Relaxed structures from a DFT study of Mo substituting for Al at the Σ11 (113)[1-10] symmetric tilt grain boundary in L12 Al3Sc

They can include metastable forms and reference structures, such as a clean host or a free molecule. Learned potentials proposed many of the starting structures, and made any amorphous part.

A bicrystal and its third vector (Al131MoSc44), relaxed in r2SCAN:
176
Lattice="11.5587 0 -0.0005 -2.8897 9.5839 0.0001 -0.0013 0 27.7007" pbc="T T T"
Al 4.333 4.708 -0.001
Al 10.113 4.707 -0.001
Sc 1.443 4.837 0
Sc 7.224 4.838 -0.001
Al 0.03 9.569 0
Al 2.856 9.569 0
Al 5.813 9.572 -0.001
Al 8.636 9.57 -0.001
Al -0.008 2.575 1.354
Al 2.895 2.576 1.354
Al 5.77 2.576 1.355
Al 8.676 2.574 1.354
Al 1.444 7.406 1.386
Al 7.223 7.409 1.385
Sc -1.446 7.398 1.472
Sc 4.334 7.402 1.47
Sc 4.333 0.416 2.615
Sc 10.113 0.416 2.617
Al 1.444 0.467 2.559
Al 7.223 0.468 2.563
Al 0.01 5.193 2.555
Al 2.877 5.195 2.553
Al 5.789 5.194 2.552
Al 8.657 5.194 2.555
Sc 1.444 3.05 3.835
Al 4.334 3.051 3.81
Sc 7.223 3.051 3.835
Al 10.113 3.051 3.813
Al 0 7.848 3.853
Al 2.888 7.849 3.853
Al 5.779 7.849 3.853
Al 8.669 7.849 3.853
Sc -1.446 5.665 5.038
Sc 4.334 5.663 5.04
Al 0.002 0.877 5.074
Al 2.888 0.879 5.072
Al 5.782 0.878 5.071
Al 8.665 0.877 5.072
Al 1.443 5.668 5.052
Al 7.225 5.667 5.05
Al -0.001 3.495 6.311
Al 2.89 3.493 6.304
Al 5.779 3.492 6.303
Al 8.669 3.495 6.31
Al -1.446 8.276 6.318
Sc 1.444 8.284 6.31
Al 4.335 8.277 6.315
Sc 7.225 8.28 6.307
Sc 1.449 1.312 7.547
Al 4.334 1.314 7.54
Sc 7.22 1.313 7.546
Al 10.114 1.312 7.537
Al -0.004 6.095 7.539
Al 2.891 6.094 7.538
Al 5.779 6.09 7.535
Al 8.673 6.093 7.537
Al 1.449 3.923 8.801
Sc 4.334 3.925 8.785
Al 7.22 3.921 8.798
Sc 10.115 3.925 8.81
Al -0.001 8.71 8.781
Al 2.886 8.714 8.777
Al 5.784 8.71 8.775
Al 8.668 8.707 8.778
Al -0.003 1.73 9.998
Al 8.674 1.733 9.995
Al 2.883 1.754 10.019
Al 5.784 1.757 10.014
Al -1.445 6.528 10.041
Sc 1.448 6.536 10.001
Al 4.335 6.533 10.018
Sc 7.223 6.529 9.999
Sc -1.451 9.158 11.23
Sc 4.339 9.166 11.218
Al 0.031 4.382 11.287
Al 8.641 4.382 11.288
Al 1.453 9.103 11.3
Al 7.216 9.085 11.309
Al 2.946 4.413 11.369
Al 5.723 4.414 11.369
Sc 4.336 2.167 12.421
Sc 10.114 2.172 12.38
Al 7.235 2.149 12.468
Al 1.438 2.156 12.466
Al 2.973 6.926 12.508
Al 5.701 6.926 12.511
Al 0.006 6.999 12.497
Al 8.662 6.995 12.497
Sc 1.447 4.741 13.85
Sc 7.223 4.736 13.849
Mo 4.336 4.861 13.85
Al 2.94 9.545 13.85
Al -0.053 9.562 13.85
Al 5.754 9.551 13.85
Al -1.445 4.867 13.85
Al -2.868 9.573 13.85
Al 7.231 2.149 15.231
Al 1.433 2.155 15.233
Al 2.972 6.926 15.191
Al 5.7 6.925 15.188
Al 0.005 6.999 15.203
Al 8.661 6.995 15.202
Sc 4.332 2.167 15.278
Sc 10.11 2.172 15.319
Al 2.944 4.413 16.33
Al 5.721 4.414 16.33
Al 0.028 4.381 16.413
Al 8.639 4.382 16.412
Al 1.451 9.103 16.4
Al 7.214 9.085 16.39
Sc -1.452 9.158 16.47
Sc 4.338 9.166 16.482
Al -0.005 1.73 17.702
Al 8.672 1.733 17.705
Al 2.881 1.754 17.681
Al 5.781 1.757 17.685
Al -1.447 6.528 17.659
Sc 1.446 6.536 17.699
Al 4.334 6.533 17.682
Sc 7.221 6.529 17.7
Al 1.447 3.923 18.899
Sc 4.332 3.925 18.915
Al 7.218 3.921 18.901
Sc 10.113 3.925 18.889
Al -0.003 8.71 18.919
Al 2.884 8.714 18.922
Al 5.782 8.71 18.925
Al 8.666 8.707 18.922
Sc 1.447 1.312 20.153
Al 4.332 1.314 20.159
Sc 7.218 1.313 20.153
Al 10.112 1.312 20.163
Al -0.006 6.095 20.162
Al 2.889 6.094 20.162
Al 5.777 6.09 20.164
Al 8.671 6.093 20.163
Al -0.003 3.495 21.389
Al 2.887 3.493 21.396
Al 5.777 3.492 21.397
Al 8.667 3.495 21.39
Al -1.448 8.276 21.383
Sc 1.442 8.284 21.391
Al 4.333 8.277 21.385
Sc 7.223 8.28 21.392
Al 0 0.877 22.627
Al 2.885 0.879 22.627
Al 5.779 0.878 22.628
Al 8.663 0.877 22.627
Al 1.44 5.668 22.648
Al 7.223 5.667 22.649
Sc -1.448 5.665 22.662
Sc 4.332 5.663 22.66
Al -0.003 7.848 23.847
Al 2.885 7.849 23.847
Al 5.777 7.849 23.847
Al 8.667 7.849 23.846
Sc 1.442 3.05 23.864
Al 4.332 3.051 23.89
Sc 7.221 3.051 23.865
Al 10.111 3.051 23.887
Sc 4.331 0.416 25.084
Sc 10.111 0.416 25.083
Al 1.442 0.467 25.14
Al 7.221 0.468 25.136
Al 0.008 5.193 25.146
Al 2.874 5.195 25.146
Al 5.787 5.194 25.147
Al 8.655 5.194 25.145
Sc -1.448 7.398 26.228
Sc 4.332 7.402 26.23
Al -0.011 2.575 26.346
Al 2.893 2.576 26.346
Al 5.768 2.576 26.345
Al 8.673 2.574 26.346
Al 1.442 7.406 26.314
Al 7.221 7.409 26.315

A bicrystal and its third vector (Al65MoSc22), relaxed in r2SCAN:
88
Lattice="5.7793 0 -0.0002 2.8897 9.5839 0.0001 -0.001 0.0004 27.6903" pbc="T T T"
Al 4.336 4.706 0.001
Sc 7.225 4.836 0.001
Al 5.813 9.575 0.001
Al 8.636 9.575 0.002
Al 2.899 2.577 1.354
Al 5.771 2.576 1.354
Al 7.227 7.41 1.388
Sc 4.337 7.402 1.472
Sc 4.334 0.418 2.619
Al 1.445 0.47 2.564
Al 2.881 5.195 2.552
Al 5.791 5.194 2.553
Sc 1.446 3.053 3.834
Al 4.335 3.052 3.813
Al 2.889 7.853 3.854
Al 5.782 7.853 3.854
Sc 4.336 5.666 5.035
Al 2.886 0.884 5.074
Al 5.784 0.884 5.074
Al 7.225 5.673 5.051
Al 2.89 3.497 6.303
Al 5.781 3.497 6.303
Al 4.336 8.283 6.317
Sc 7.225 8.287 6.308
Sc 1.445 1.321 7.55
Al 4.335 1.316 7.539
Al 2.896 6.099 7.531
Al 5.776 6.099 7.531
Al 1.446 3.928 8.8
Sc 4.336 3.933 8.786
Al 2.887 8.717 8.776
Al 5.783 8.717 8.777
Al 2.892 1.753 10.009
Al 5.78 1.753 10.008
Al 4.336 6.537 10.015
Sc 7.225 6.537 9.987
Sc 4.334 9.162 11.215
Al 7.225 9.075 11.329
Al 2.931 4.413 11.359
Al 5.741 4.414 11.358
Sc 4.339 2.168 12.413
Al 1.45 2.148 12.46
Al 2.955 6.918 12.508
Al 5.715 6.919 12.509
Sc 1.445 4.752 13.846
Mo 4.334 4.843 13.846
Al 2.928 9.528 13.846
Al 5.738 9.528 13.845
Al 1.438 2.148 15.234
Al 2.953 6.919 15.183
Al 5.712 6.918 15.184
Sc 4.328 2.168 15.28
Al 2.927 4.415 16.334
Al 5.737 4.414 16.334
Al 7.221 9.075 16.363
Sc 4.332 9.162 16.478
Al 2.886 1.753 17.685
Al 5.774 1.753 17.684
Al 4.332 6.538 17.678
Sc 7.222 6.537 17.706
Al 1.442 3.929 18.892
Sc 4.331 3.934 18.907
Al 2.884 8.717 18.917
Al 5.779 8.717 18.916
Sc 1.441 1.322 20.144
Al 4.331 1.317 20.154
Al 2.892 6.1 20.161
Al 5.772 6.1 20.161
Al 2.886 3.498 21.389
Al 5.777 3.498 21.389
Al 4.332 8.284 21.376
Sc 7.221 8.288 21.385
Al 2.883 0.885 22.62
Al 5.78 0.885 22.62
Al 7.222 5.674 22.642
Sc 4.332 5.668 22.658
Al 2.885 7.854 23.839
Al 5.778 7.854 23.839
Sc 1.442 3.054 23.859
Al 4.332 3.053 23.88
Sc 4.332 0.419 25.075
Al 1.442 0.471 25.129
Al 2.878 5.195 25.139
Al 5.787 5.196 25.14
Sc 4.33 7.403 26.221
Al 2.896 2.577 26.339
Al 5.768 2.578 26.338
Al 7.22 7.411 26.306
